First-principles data

formula	space group	system	method	result
ilmenite-type NiTiO3	-	(10-17) face	DFT (r2SCAN)	surface energy per unit area 1.14 J m-2
Dy3SnSe2	No. 164	-	r2SCAN+rVV10	⟨γ⟩_Wulff 0.75 J m-2; area fraction of the dominant facet family in the Wulff shape 98 %; particle flatness (Wulff model) 1.013; equilibrium crystal shape (ECS) elongation 1; Wulff shape sphericity Ψ 0.81; formation energy E_f of 5 nm NPs -1.475 eV per atom
Zr2BN	Cmcm	interstitial H	DFT (r2SCAN)	binding energy E_b of one inserted H atom -0.19 eV; V(host + one H atom) − V(host) 1.9 Å^3; change in total cell magnetisation on addition of one hydrogen atom 0.00 Bohr magnetons
Ca7FeNb8F48	No. 2	-	DFT (r2SCAN)	mean sound velocity (Debye average) 1.96 km s⁻¹; maximum sound velocity over all directions 4.43 km s⁻¹; minimum sound velocity over all directions 1.23 km s⁻¹; longitudinal acoustic impedance of the polycrystalline aggregate 8.0 MRayl; Cahill's glass limit of the phonon thermal conductivity at 300 K 0.53 W m-1 K-1